DFT results

When GaAl3P3As (Pm) is calculated with PET-OMAD-S (machine-learned potential), the energy of formation is -0.49 eV/atom. We ran HSE06 hybrid DFT on Sc2CoIn (P4/mmm) (ε_biax = -1.5% in the (100) plane) and found that its lowest optical phonon at the zone centre (negative if imaginary) is 126.5 cm⁻¹. When FeCo3Al2 (P4/mmm) is calculated with r2SCAN meta-GGA, the net moment is 0.87 μB/atom. We ran HSE06 hybrid DFT on PdTeSe (P21/m) (remark: doubtful: it includes the strain energy of another functional's geometry) and found that its energy of formation is -0.34 eV/atom. When AgCu2GaS4 (I-42m) is calculated with PET-OMat-S (machine-learned potential), the shear modulus (Hill average) is 17.80 GPa, the Young's modulus (Hill average) is 49.34 GPa, the elastic constant C11 is 88.48 GPa, the elastic constant C12 is 71.03 GPa, the elastic constant C13 is 62.71 GPa and the elastic constant C33 is 81.33 GPa. We ran r2SCAN meta-GGA on NiAuPb2 (P-3m1) (ε_biax = -3.6% in the (10-10) plane) and found that its volume is 21.3 Å³/atom. We ran DFT-LDA on Mo3Ni (Pm-3n) and found that its density of states within about 0.2 eV of the Fermi level is 0.999 states/eV per atom. When Nb3CrC4 (Pm-3m) is calculated with r2SCAN meta-GGA, the energy of formation is -0.49 eV/atom.